Calculated properties

HSE06 on r2SCAN geometries run on a-InGaZnO4 (cooling rate 3 K/ps), O atom (bonded to 2 Ga and 1 Zn; 2.64 Å from the defect) at an O vacancy holding one H (charge -1; as H on metal; the missing O was bonded to 2 In and 1 Ga; nearest metals Ga at 1.5 Å, In at 1.8 Å, In at 2.3 Å, Zn at 3.1 Å and Zn at 3.2 Å) (remark: such values missed their lab check; a learned potential made the glass; it may ionize in a larger cell; metals trap two of the electrons, and in HSE06 such forms are almost never as stable as charge +1) finished: NQCC C_Q for ¹⁷O = 5.58 MHz